We ran PBEsol + defect scattering theory on Os2Al3 (I4/mmm, #139) (remark: not checked against measurements) and found that its residual resistivity per at.% of excess Os (dilute limit, with Os on Al's site as the compensating defect, at the 2a Al site) is 61.2 μΩ cm.

When the reaction C3H9Si* + H2 → C3H10Si + H* at a full inhibitor layer of (diethylamino)trimethylsilane (bound by SiMe3(NEt2) + H* → SiC3H9* + C4H11N; 2.8 per nm²) on amorphous SiO2 with 4.1 OH per nm² (1.45 nm² cell) is calculated with r2SCAN+rVV10 (remark: one patch of a glass that a learned potential made; the slab has a lower form), the Si-H distance at the transition state (a bond that the reaction forms) is 1.72 Å, the H-O distance at the transition state (a bond that the reaction forms) is 1.26 Å, the H-H distance at the transition state (a bond that the reaction breaks) is 0.95 Å, the Si-O distance at the transition state (a bond that the reaction breaks) is 2.10 Å, the lower bound on the transition state's imaginary frequency is 992 cm-1 and the zero-point correction to the transition-state energy (relative to the separated reactants) is 0.10 eV.

We ran ωB97X-D3(BJ) on the transition state of the gas-phase reaction Hf(CH3O)(MeCp)2(CH3) + SiH3OH → Hf(OSiH3)(CH3O)(MeCp)(CH3) + MeCpH (singlet path; second reactant: a molecular model of a lone silanol, in its smallest model; surface modeled: silica; MeCpH: 1-methylcyclopentadiene) and found that its Hf-C distance (breaking bond) is 2.61 Å, its Hf-C Mayer bond order (breaking bond) is 0.70, its H-O distance (breaking bond) is 1.27 Å, its H-O Mayer bond order (breaking bond) is 0.34, its Hf-O distance (forming bond) is 2.14 Å and its Hf-O Mayer bond order (forming bond) is 0.55.

When an O dopant on a N site in zinc blende BN (charge 0, spin 1/2, about Td symmetry, nucleus: B with 4 N at 1.56 to 1.57 Å, 2.56 Å from the atom with the most spin, mean of 12 alike) is calculated with r2SCAN on HSE06 geometries (remark: this charge is never the stable one; may not be the lowest state of this charge; not fully relaxed; the cell is far too small for this state), the quadrupole coupling eQVzz/h of ¹¹B is 0.17 MHz and the net spin on the atom (in its Voronoi cell) is 0.010 electrons.

When interstitial Si in Zr2Si (I4/mcm, #140) is calculated with RPBE + transition-state theory with r2SCAN vibrations (remark: the same calculation in r2SCAN missed its lab check on diffusion in compounds; a lower path may exist), the log10 of the defect's own diffusion coefficient in cm²/s at 300 °C (in the basal plane) is -13.8.

When gaseous CH2 (name: methylene) is calculated with r2SCAN-D4//ωB97X-D3(BJ), the adiabatic ionization energy is 10.60 eV.

When an interstitial Fe atom in m-HfO2 (charge -1, spin 1/2, about C1 symmetry, nucleus: O with 3 Hf at 2.05 to 2.15 Å, 2.77 Å from the atom with the most spin) is calculated with HSE06, the net p spin on the atom (in its PAW sphere) is 0.014 electrons.

When H2SO4-assisted hydrolysis of the Si–N bond in the silicon nitride cluster model Si(NH2)3-NHSiH3 in aqueous solution (explicit solvation by 3 extra waters, 1 molar etchant in preassociated form, associative channel) is calculated with r2SCAN-D4/SMD//B3LYP-D4 (remark: this method missed its lab check; in ωB97M-V/SMD it lies below a neighboring minimum, so is no barrier from that side), the Gibbs energy of the second transition state relative to the separated reactants (H transfer, 25 °C) is -73.6 kJ/mol and the Gibbs energy of the fifth transition state relative to the separated reactants (H transfer, 25 °C) is -115.1 kJ/mol.

When a Si dopant on a Ga site complexed with interstitial O in InGaZnO4 (P2/m, #10) (Ga and Zn ordered in rows, charge 0, spin 1/2, about C1 symmetry, nucleus: O with 1 Si at 1.70 Å and 1 Ga at 1.83 Å, 2.02 Å from the atom with the most spin) is calculated with r2SCAN on HSE06 geometries (remark: this charge is never the stable one), the quadrupole coupling eQVzz/h of ¹⁷O is 7.06 MHz and the net spin on the atom (in its Voronoi cell) is 0.413 electrons.

We ran r²SCAN on SiC (P63mc) (4H polytype, in shear on (11-20) along [0001], other stresses relaxed) (remark: past the first instability in r2SCAN) and found that its shortest Si-C distance (among the unstrained crystal's neighbours, at the highest stress) is 1.82 Å and its longest Si-C distance (among the unstrained crystal's neighbours, at the highest stress) is 2.16 Å.

When the second transition state in the aqueous cleavage of the Si-H bond of Si(OH)3-H by F⁻ (3 further explicit waters, etchant at 1 mol/L, associative path; at this point: Si-H breaks) is calculated with ωB97M-V/SMD//B3LYP-D4, the Si-H Wiberg bond order (bond to the leaving group) is 0.18, the intrinsic atomic orbital charge on the central Si is 1.90 e and the intrinsic atomic orbital charge on the leaving H is -0.44 e.

We ran PBE0-D3(BJ)//ωB97X-D3(BJ) on dissociative ionization of gaseous Si3Cl8 into SiCl3SiClSiCl3 + Cl⁺ + 2 e⁻ by electron impact (parent molecule: octachlorotrisilane) (remark: not checked against measurements) and found that its thermochemical threshold energy at 0 K is 17.35 eV.

We ran transition-state theory on r2SCAN+rVV10 on the reaction CoCp2 → Co(C5H5)* + C5H5* (CoCp2 = bis(cyclopentadienyl)cobalt) at a full inhibitor layer of butanethiol (bound by BuSH → C4H9S* + ½ H2; 6.1 per nm²) on bare Cu(111) (1.48 nm² cell, gas at 10 Pa) (remark: not checked against measurements; a surface atom is drawn up, over an unknown barrier; from a constrained structure, not a true saddle; with estimated vibrations) and found that its Arrhenius activation energy of the reaction from the adsorbed state (250 °C) is 3.37 eV, its log10 of the prefactor of the reaction from the adsorbed state in s⁻¹ (250 °C) is 12.7, its log10 of the rate constant of the reaction from the adsorbed state in s⁻¹ (250 °C) is -19.7 and its log10 of the reaction probability per collision (250 °C) is -34.1.

We ran rev-vdW-DF2 on cyclo[CCCH2CH2CHCHCH2CH]* + O* → cyclo[CCCH2CH2CCHCH2CH]* + OH* on Ru(0001) and found that its C-H distance in the transition state (breaking bond) is 1.58 Å, its H-O distance in the transition state (forming bond) is 1.29 Å, its magnitude of the transition state's imaginary frequency (rigid slab) is 1526 cm-1, its net Bader charge on the adsorbate in the transition state is -1.64 e and its zero-point correction to the forward barrier is -0.15 eV.

When an O atom (neighbours In at 2.11 Å (which has 4 O), In at 2.19 Å (6 O), In at 2.22 Å (6 O), In at 2.35 Å (6 O); 2.61 Å from the defect) at an O vacancy (charge +1; the missing O was bonded to 2 In and 1 Ga; nearest metals Ga at 1.7 Å, In at 2.2 Å, In at 2.4 Å, Ga at 3.2 Å and Zn at 3.4 Å) in a-In–Ga–Zn–O with cation ratio In:Ga:Zn = 3:1:2 is calculated with r²SCAN (remark: a learned potential made the glass; it may ionize in a larger cell; this form is never the stable one in HSE06), the net s spin on the atom (in its PAW sphere) is 0.009 electrons and the net p spin on the atom (in its PAW sphere) is 0.084 electrons.

When the aqueous-phase conversion of [In(H2O)6]³⁺ to [InI(H2O)5]²⁺ by coordination of I⁻ and loss of H2O is calculated with ωB97M-V/SMD//B3LYP-D4 with 12 explicit outer waters (remark: this method missed its lab check; the method's mean absolute error on like measurements is 1.8 log units), the log10 of the binding constant at 25 °C is 2.4 and the standard Gibbs energy of reaction at 25 °C is -13.7 kJ/mol.

We ran HSE06 ΔSCF on r2SCAN+rVV10 geometries on a Cl atom (bonded to B; one of 3 alike) of intact adsorbed BCl3 on Si(100)-(2×1) with every dimer capped by one NH2 and one H, the NH2 groups aligned on one side of the row (θ = 0.85 nm⁻²) (remark: its lab check passed, but had no case like this) and found that its core-level Cl 2p3/2 binding energy (from the vacuum level of the adsorbate-free surface, calibrated to one measured line) is 203.45 eV.

When V_O defect in the interface region of a-HfO2 on a-In3GaZn2O8 (at a depth of 1.1 Å in amorphous HfO2 from interface 1, with 2 Hf and 1 Zn nearest neighbors, EF = E_VBM of a-In3GaZn2O8, relative to molecular O2) is calculated with r²SCAN (remark: one site in one model; a lower structure may be missing; not checked against measurements), the formation energy (charge +2) is 0.90 eV.

We ran LDA on a stack of two antiparallel HfSe2 monolayers slipping from the AbC AcB to the AbC BaC stacking sequence (out-of-plane pressure of 1 GPa, stacking labeled bottom to top, anions in uppercase) (remark: not checked against measurements) and found that its lattice constant (fixed at the lone layer's) is 3.674 Å, its change in the electrostatic potential step (vacuum above minus below) is -245.4 mV, its switchable 2D polarization (half the magnitude of the change in the vertical dipole per area) is 1.086 pC/m, its sliding barrier is 18.23 meV per unit cell, its sliding barrier per area is 1.559 meV/Å² and its peak interlayer shear stress is 371 MPa.

We ran r²SCAN on an In atom (bonded to 5 O; to 6 O without the defect; 2.50 Å from the defect) at an O vacancy holding one H (charge +1; as H on metal; the missing O was bonded to 3 In and 1 Ga; nearest metals Ga at 1.9 Å, In at 2.2 Å, In at 2.4 Å, In at 2.5 Å and Ga at 3.4 Å) in a-In–Ga–Zn–O with cation ratio In:Ga:Zn = 2:1:2 (remark: not checked against measurements; a learned potential made the glass; without the cell's charged background, about 0.2 eV higher per unit of positive charge; with the core hole its sign may differ) and found that its initial-state In 1s binding-energy shift (relative to its element's mean in the defect-free film) is 0.10 eV and its initial-state In 1s binding-energy shift (relative to the same atom without the defect) is 0.17 eV.

We ran ωB97X-D3(BJ) on gaseous CrF3⁻ (quintet, anion of: chromium trifluoride) and found that its harmonic wavenumber (mode 1 of 6 in ascending order) is 66 cm-1, its harmonic wavenumber (mode 2 of 6 in ascending order) is 148 cm-1, its harmonic wavenumber (mode 3 of 6 in ascending order) is 165 cm-1, its harmonic wavenumber (mode 4 of 6 in ascending order) is 485 cm-1, its harmonic wavenumber (mode 5 of 6 in ascending order) is 541 cm-1 and its harmonic wavenumber (mode 6 of 6 in ascending order) is 556 cm-1.

When a Ru atom (in C5H5Ru; bonded to 5 C, and to O and 3 Ir of the surface) of the adsorbed product of the step RuCp2 → Ru(C5H5)* + C5H5* on p(2×2)-O/Ir(111) (0.25 ML, fcc hollow) (θ = 0.98 nm⁻²) is calculated with PBEsol ΔSCF on r2SCAN+rVV10 geometries (remark: not checked against measurements; the product may have lower forms; less sure for a transition metal in a compound), the core-level Ru 3d5/2 binding-energy shift (relative to Ru bonded to 10 C in gaseous RuCp2, after adding the adsorbate-free surface's work function) is -0.09 eV.

When dissociative electron attachment to gas-phase MoCl2(CO) yielding MoCl(CO)⁻ + Cl is calculated with CCSD(T)//ωB97X-D3(BJ) (remark: not checked against measurements; a ground state's spin is unsure), the thermochemical threshold energy at 0 K is 2.01 eV.

We ran r2SCAN-D4//ωB97X-D3(BJ) on the gas-phase dissociation GaMe2(OEt) → GaMe2 + OEt (remark: not checked against measurements; a structure keeps a stray imaginary mode) and found that its bond dissociation energy at 0 K is 3.83 eV.

We ran harmonic transition-state theory on optB88-vdW//rev-vdW-DF2 on *AlFI2 → *AlI2 + *F on the Al/Ir-terminated IrAl(110) facet (remark: the same calculation in rev-vdW-DF2 missed its lab check on barriers; further bonds break past the saddle) and found that its log10 of the forward rate constant in s⁻¹ (200 °C) is -2.5, its log10 of the forward rate constant in s⁻¹ (300 °C) is 0.1, its log10 of the forward rate constant in s⁻¹ (400 °C) is 1.9, its log10 of the backward rate constant in s⁻¹ (300 °C, per site at unit coverages) is 10.8 and its log10 of the reaction probability per collision from the gas (300 °C) is 0.0.

When the reaction CHC(CH)N* → CHCCH* + N* on Si-terminated CoSi2(111) precovered with 16.1 Si per nm² (1.12 nm² cell) is calculated with harmonic transition-state theory on rev-vdW-DF2 (remark: this method missed its lab check on clean surfaces' barriers; the surface itself rearranges; the products may have a lower form, or attract), the log10 of the backward rate constant in s⁻¹ (300 °C, per site at unit coverages) is 2.1.

We ran RPBE on r2SCAN+rVV10 geometries on a ferroelectric Pca2_1 Hf0.5Zr0.5O2(001) film sandwiched between Ti-terminated TiN(111) electrodes under short-circuit conditions (8 cation planes thick, ordered alloy, rock-salt TiN strained to fit the film, abrupt single-domain model, polarization counted from cubic fluorite, polarized from bottom to top, with one O vacancy between cation planes 5 and 6 from the bottom, on a site that is fourfold in the bulk, one per 79 Å², neutral cell) (remark: not checked against measurements; the film became distorted at an interface) and found that its vacancy formation energy (relative to O2 at 0 K, uncorrected) is 5.41 eV.

We ran HSE06//r2SCAN+rVV10 on the reaction HBr(g) → HBr(surface, split or whole) on initially bare monoclinic ZrO2(-111), after adsorbing 1.5 HBr per nm² (1.33 nm² cell) (remark: not checked against measurements) and found that its mean reaction energy (from zero up to this coverage) is -1.87 eV and its mean reaction energy (from 0.8 per nm² up to this coverage) is -1.87 eV.

When gaseous GaMe2(SH) (name: dimethyl(sulfanyl)gallium) is calculated with r2SCAN-D4//ωB97X-D3(BJ) (remark: not checked against measurements), the vertical ionization energy is 9.35 eV, the adiabatic ionization energy is 8.84 eV, the adiabatic electron affinity is 0.29 eV and the anion vertical detachment energy is 1.19 eV.

When a stack of monoclinic HfO2(001) between TiN(111) electrodes (interface #2) is calculated with r²SCAN (remark: one small model of the interface; the same calculation in HSE06 failed its lab check on electron barriers), the hole barrier from the Fermi level to the oxide's VBM is 3.65 eV.

We ran ωB97M-V//PBE0-D3(BJ) on the gas-phase reaction InEt2(hmds) + H2O → InEt2(OH) + SiMe3(NHSiMe3) (hmds: bis(trimethylsilyl)amido) (remark: not checked against measurements) and found that its reaction enthalpy at 298 K is 2.3 kJ/mol, its Gibbs energy of reaction at 298 K and 1 bar is -13 kJ/mol, its Gibbs energy of reaction at 500 K and 1 bar is -26 kJ/mol and its Gibbs energy of reaction at 700 K and 1 bar is -39 kJ/mol.

We ran r2SCAN+rVV10 on the reaction [C2H3O2]* + MoOCl4 → Cl* + [C2H3O2]MoOCl3* at a full inhibitor layer of acetic acid (bound by AcOH + OH* → C2H3O2* + H2O; 5.4 per nm²), less one molecule per cell, on a-Al2O3 (7.2 OH/nm²) (simulation cell cross-section 1.11 nm²) (remark: not checked against measurements; one patch of a glass that a learned potential made; the reference layer relaxed to a lower form; the slab has a lower form) and found that its transition-state energy (relative to the separated reactants) is 1.14 eV, its activation barrier (from the adsorbed state) is 2.04 eV and its reaction energy (from the separated reactants to the adsorbed products) is 0.07 eV.